compound	space group	case	theory	remark	result
LuNi4Ga2Al	R-3m	+1% biaxial strain in the (10-10) plane	MACE-MPA-0 (machine-learned potential)	-	energy relative to the unstrained cell 0.931 meV/atom; mean in-plane stress, positive in tension 1.100 GPa
trigonal calcium lead chloride (Ca₂PbCl₆)	P3̄1m	(0001) biaxial strain, ε∥ = +1.5%, ε⊥ = 0	PET-OMAD-S+D3(BJ) (machine-learned potential)	-	energy relative to the unstrained cell 2.288 meV/atom; mean in-plane stress, positive in tension 0.884 GPa
stannite Cu₂ZnSiTe₄	-	+0.8% (001) biaxial strain	GGA-PBEsol	-	energy relative to the unstrained cell 0.684 meV/atom; mean in-plane stress, positive in tension 0.556 GPa
monoclinic Mn-Ni compound MnNi₁₀	C2/m	+1.2% axial strain in the [010] direction	MEAM (force field)	-	energy relative to the unstrained cell 0.713 meV/atom; uniaxial stress, positive in tension 1.742 GPa
chalcopyrite zinc germanium arsenide	I4̄2d	+2.4% [100] uniaxial strain, lateral dimensions fixed	r²SCAN	-	energy relative to the unstrained cell 4.359 meV/atom; uniaxial stress, positive in tension 2.561 GPa
cubic Sr-Mn-In compound SrMnIn₃	Pm3̄m	+1% axial strain in the [001] direction	MACE-MPA-0+D3(BJ) (machine-learned potential)	-	energy relative to the unstrained cell 0.968 meV/atom; uniaxial stress, positive in tension 1.159 GPa
monoclinic hafnium titanium nickel antimonide (Hf₂Ti₄NiSb)	Pm	(100) biaxial strain, ε∥ = +1.6%, ε⊥ = 0	CHGNet 0.3.0 (machine-learned potential)	-	energy relative to the unstrained cell 8.464 meV/atom; mean in-plane stress, positive in tension 4.384 GPa
cubic Ni₆BBi₂	Fm3̄m	+1% [110] uniaxial strain, lateral dimensions fixed	PET-OMAD-S (machine-learned potential)	-	energy relative to the unstrained cell 0.599 meV/atom; uniaxial stress, positive in tension 1.303 GPa
orthorhombic Mo-W-Pt-Cu compound Mo₂WPt₆Cu₃	Cmmm	+1% (001) biaxial strain	PET-OMat-S (machine-learned potential)	-	energy relative to the unstrained cell 2.363 meV/atom; mean in-plane stress, positive in tension 2.441 GPa
rhombohedral Co-Ag compound CoAg	R3̄m	+0.8% (0001) biaxial strain	SevenNet-0 (machine-learned potential)	-	energy relative to the unstrained cell 1.815 meV/atom; mean in-plane stress, positive in tension 2.431 GPa
triclinic C₄N₅Se₃	P1̄	+1% (001) biaxial strain	r²SCAN+D3(BJ)	-	energy relative to the unstrained cell 0.427 meV/atom; mean in-plane stress, positive in tension 0.437 GPa
monoclinic silver tetrachloroaurate (AgAuCl₄)	C2/m	+4.5% [001] uniaxial strain, lateral dimensions fixed	rev-vdW-DF2	-	energy relative to the unstrained cell 5.301 meV/atom; uniaxial stress, positive in tension 1.330 GPa
FeCo2Ni2	R3m	+1.5% biaxial strain in the (0001) plane	MACE-MPA-0 (machine-learned potential)	-	energy relative to the unstrained cell 5.724 meV/atom; mean in-plane stress, positive in tension 5.269 GPa
hexagonal Co-Ni compound Co₃Ni	P6̄m2	-0.5% (0001) biaxial strain	MEAM (force field)	-	energy relative to the unstrained cell 0.651 meV/atom; mean in-plane stress, positive in tension -1.919 GPa
tetragonal Ta-W-Mo compound TaW₅Mo₄	P4/mmm	+3% (001) biaxial strain	GGA-PBEsol	-	energy relative to the unstrained cell 43.46 meV/atom; mean in-plane stress, positive in tension 14.36 GPa
orthorhombic LaTiNO₂	I2₁2₁2₁	(001) biaxial strain, ε∥ = +3%, ε⊥ = 0	PET-MAD-S 1.6 (machine-learned potential)	-	energy relative to the unstrained cell 27.60 meV/atom; mean in-plane stress, positive in tension 11.22 GPa
monoclinic C₁₄H₄S₁₂	P2₁	-1.6% axial strain in the [100] direction	r²SCAN+D3(BJ)	doubtful: the cell isn't fully relaxed	energy relative to the unstrained cell 0.324 meV/atom; uniaxial stress, positive in tension -0.489 GPa
trigonal barium zincate (BaZnO₂)	P3₁21	-2.4% (101̄0) biaxial strain	GGA-PBEsol	-	energy relative to the unstrained cell 7.769 meV/atom; mean in-plane stress, positive in tension -3.045 GPa
In5GaP4Sb2	Pmm2	+1.6% biaxial strain in the (010) plane	BEEF-vdW	-	energy relative to the unstrained cell 4.055 meV/atom; mean in-plane stress, positive in tension 1.472 GPa
rhombohedral Cd₅Se₄Te	R3m	+0.5% (112̄0) biaxial strain	r²SCAN	-	energy relative to the unstrained cell 0.239 meV/atom; mean in-plane stress, positive in tension 0.375 GPa
orthorhombic Pb₃SnSeTe₂S	Pmm2	+0.8% (001) biaxial strain	PET-OMAD-S (machine-learned potential)	-	energy relative to the unstrained cell 0.958 meV/atom; mean in-plane stress, positive in tension 0.620 GPa
tetragonal AgPbSeF	P4/nmm	+1% (001) biaxial strain	PET-OMAD-S (machine-learned potential)	-	energy relative to the unstrained cell 1.007 meV/atom; mean in-plane stress, positive in tension 0.822 GPa
In4GaN5	I-4	+2.4% biaxial strain in the (001) plane, other dimensions held	SOGGA11	-	energy relative to the unstrained cell 14.63 meV/atom; mean in-plane stress, positive in tension 6.484 GPa
trigonal V-Re compound V₂Re₇	P3̄m1	-2.4% (0001) biaxial strain	PET-OMAD-S (machine-learned potential)	-	energy relative to the unstrained cell 26.80 meV/atom; mean in-plane stress, positive in tension -12.80 GPa